{"formula": "(Al,Sc):Hf0.5Zr0.5O2, tetragonal P42/nmc, 3.12% Al plus 3.12% Sc cation-site substitution with compensating vacancies on 1.56% of O sites", "case": "0 GPa, Hf15Zr15AlScO63 quasirandom supercell, single configuration", "xc": "LDA", "remark": "the same calculation in r2SCAN+rVV10 missed its lab check; the tetragonal cell is distorted, and is tetragonal only on average", "one third of the trace of the static dielectric tensor at fixed strain": 38.2, "lowest principal low-frequency permittivity at constant strain, electronic plus ionic": 21.7, "intermediate principal value of the clamped static dielectric tensor": 38.1, "ε_max^S (static, largest principal value)": 54.7}
{"formula": "Sn-doped t-HfO2 (P42/nmc) with 3.12% cation substitution and 3.12% of O sites vacant, the vacancies left uncompensated", "case": "0 GPa, Hf31SnO62 quasirandom supercell, single configuration", "xc": "r²SCAN+rVV10", "remark": "this method missed its lab check; the cell is held, and may deform if free; linear only in small fields; functionals disagree widely", "one third of the trace of the static dielectric tensor at fixed strain": 58.6, "lowest principal low-frequency permittivity at constant strain, electronic plus ionic": 19.5, "intermediate principal value of the clamped static dielectric tensor": 68.2, "ε_max^S (static, largest principal value)": 88.1}
{"formula": "tetragonal (P42/nmc) Hf0.5Zr0.5O2 with La on 3.12% of the cation sites and F on 1.56% of the anion sites", "case": "stress-free, one quasi-random Zr16Hf15LaO63F cell", "xc": "LDA", "remark": "the same calculation in r2SCAN+rVV10 missed its lab check; functionals disagree widely", "one third of the trace of the static dielectric tensor at fixed strain": 46.7, "lowest principal low-frequency permittivity at constant strain, electronic plus ionic": 20.4, "intermediate principal value of the clamped static dielectric tensor": 58.5, "ε_max^S (static, largest principal value)": 61.1}
{"formula": "Hf0.5Zr0.5O2:Y (12.5 cat%) in the monoclinic P21/c phase with compensating V_O on 3.12% of sites", "case": "0 GPa, Hf14Zr14Y4O62 quasirandom supercell, single configuration", "xc": "LDA", "one third of the trace of the static dielectric tensor at fixed strain": 18.0, "lowest principal low-frequency permittivity at constant strain, electronic plus ionic": 15.6, "intermediate principal value of the clamped static dielectric tensor": 18.4, "ε_max^S (static, largest principal value)": 20.1}
{"formula": "P42/nmc tetragonal Hf0.5Zr0.5O2 containing 12.5% aluminum and 12.5% tantalum on the metal sites", "case": "0 GPa, Hf12Zr12Al4Ta4O64 quasirandom supercell, single configuration", "xc": "HSE06", "remark": "the same calculation in r2SCAN+rVV10 missed its lab check; the tetragonal cell is distorted, and is tetragonal only on average", "one third of the trace of the static dielectric tensor at fixed strain": 23.5, "lowest principal low-frequency permittivity at constant strain, electronic plus ionic": 16.4, "intermediate principal value of the clamped static dielectric tensor": 22.9, "ε_max^S (static, largest principal value)": 31.3}
{"formula": "tetragonal (P42/nmc) ZrO2 with Al on 12.5% of the cation sites, Si on 6.25% of the cation sites and compensating vacancies on 3.12% of the O sites", "case": "stress-free, one quasi-random Zr26Al4Si2O62 cell", "xc": "HSE06", "remark": "the same calculation in r2SCAN+rVV10 missed its lab check", "one third of the trace of the static dielectric tensor at fixed strain": 37.5, "lowest principal low-frequency permittivity at constant strain, electronic plus ionic": 20.3, "intermediate principal value of the clamped static dielectric tensor": 34.2, "ε_max^S (static, largest principal value)": 58.0}
{"formula": "La,Nb-codoped polar orthorhombic ZrO2 (Pca2₁) with 6.25% La and 6.25% Nb on the cation sites", "case": "(001) film, equibiaxial strain -2%, one SQS realization, cell contents Zr28La2Nb2O64", "xc": "LDA", "remark": "not checked against measurements", "one third of the trace of the static dielectric tensor at fixed strain": 26.6, "film k value (static, out-of-plane, fixed strain)": 30.5, "mean optical dielectric constant": 5.60, "εaa(0) at fixed strain, a being the long axis": 21.6, "static dielectric constant along b at fixed strain": 27.8, "clamped static relative permittivity along the polar axis c": 30.5}
{"formula": "Ruddlesden-Popper phase Sr2HfO4", "case": "(001) film at -2% biaxial strain, space group Pbca, the ideal Ruddlesden-Popper cell's axes a ≤ b, single domain at 0 K and fixed strain", "xc": "LDA", "remark": "not checked against measurements", "isotropic average of the static dielectric tensor": 22.0, "static dielectric constant εs normal to the film plane": 13.8, "static dielectric constant along a": 26.1, "static relative permittivity along the b axis": 26.1, "static dielectric tensor component εcc": 13.8}
{"formula": "P42/nmc tetragonal ZrO2 containing 6.25% lanthanum and 6.25% tantalum on the metal sites", "case": "0 GPa, Zr28La2Ta2O64 quasirandom supercell, single configuration", "xc": "HSE06", "remark": "the same calculation in r2SCAN+rVV10 missed its lab check", "one third of the trace of the static dielectric tensor at fixed strain": 49.6, "lowest principal low-frequency permittivity at constant strain, electronic plus ionic": 20.4, "intermediate principal value of the clamped static dielectric tensor": 58.8, "ε_max^S (static, largest principal value)": 69.5}
{"formula": "polar orthorhombic HfO2 whose cation sites are 6.25% Y and 3.12% Ti, with 1.56% of the O sites vacant to compensate", "case": "0 GPa, Hf29Y2TiO63 quasirandom supercell, single configuration", "xc": "LDA", "one third of the trace of the static dielectric tensor at fixed strain": 22.1, "εaa(0) at fixed strain, a being the long axis": 19.3, "static dielectric constant along b at fixed strain": 23.5, "clamped static relative permittivity along the polar axis c": 23.4}
{"formula": "Hf0.5Zr0.5O2:Gd (6.25 cat%) in the monoclinic P21/c phase with compensating V_O on 1.56% of sites", "case": "Hf15Zr15Gd2O63 SQS supercell, one configuration, matched to the polar phase's (111) plane at +3% biaxial strain, own lowest-energy orientation", "xc": "r²SCAN+rVV10", "remark": "not checked against measurements", "one third of the trace of the static dielectric tensor at fixed strain": 19.6, "static ε^S33 in the film frame, long axis at ~55° and twofold axis at ~55° to the film normal, normal within the obtuse monoclinic angle": 19.6, "mean optical dielectric constant": 4.77, "lowest principal low-frequency permittivity at constant strain, electronic plus ionic": 16.4, "intermediate principal value of the clamped static dielectric tensor": 20.5, "ε_max^S (static, largest principal value)": 21.8}
{"formula": "tetragonal (P42/nmc) ZrO2 with Sc on 6.25% of the cation sites and compensating vacancies on 1.56% of the O sites", "case": "clamped to the polar phase's (111) plane at -2% biaxial strain, in its own lowest orientation, one quasi-random Zr30Sc2O63 cell", "xc": "r²SCAN+rVV10", "remark": "this method missed its lab check", "one third of the trace of the static dielectric tensor at fixed strain": 46.7, "out-of-plane static dielectric constant (constant strain, fourfold axis ~55° from the surface normal)": 65.1, "lowest principal low-frequency permittivity at constant strain, electronic plus ionic": 19.3, "intermediate principal value of the clamped static dielectric tensor": 36.1, "ε_max^S (static, largest principal value)": 84.6}